Simulation summary

1. ordered Hf0.125Ti0.875Si in No. 6: DFT-r2SCAN ΔH_f -0.80 eV per atom
2. LaFe4P12 in Im-3, neutral P-on-Fe antisite, 34-atom cell: DFT-PBE (remark: doubtful: the average over energy may be far from the value at the Fermi level itself, and can even change the other way) average DOS within approximately ±0.4 eV of the Fermi level 0.143 states/eV per atom
3. ordered Ga0.5Al0.5P (11-20) surface in No. 156, 3.8 Å thick layer: optB88-vdW ionization potential (IP) 5.86 eV
4. Al3 Cu2 Ir2 Pt1 in No. 35, Zn(Pt), 1 out of 4: DFT-PBE average DOS within approximately ±0.4 eV of the Fermi level 0.376 states/eV per atom